Calculated properties

Task: estimate the transition-state theory on HSE06-D3(BJ)//r2SCAN+rVV10 with a CCSD(T) cluster correction result for the etch step (*O)3Si(OCH3) + H2O(g) → (*O)2Si(OCH3)(OH) + *OH (H2O breaking the Si-O back bond) on α-cristobalite SiO2(101) surface with 4.9 OCH3 groups per nm² (1.63 nm² surface cell) (remark: r2SCAN+rVV10 missed its lab check on barriers).
Answer: log10 of the reaction rate per free site in s⁻¹ from the gas phase at 1 Torr and 25 °C -24.5, log10 of the reaction rate per free site in s⁻¹ from the gas phase at 1 Torr and 250 °C -13.3, log10 of the reaction rate per free site in s⁻¹ from the gas phase at 1 Torr and 600 °C -7.1, common logarithm of the rate coefficient in s⁻¹ for crossing the barrier from the adsorbed state at 25 °C -19.6, common logarithm of the rate coefficient in s⁻¹ for crossing the barrier from the adsorbed state at 250 °C -6.2 and common logarithm of the rate coefficient in s⁻¹ for crossing the barrier from the adsorbed state at 600 °C 0.9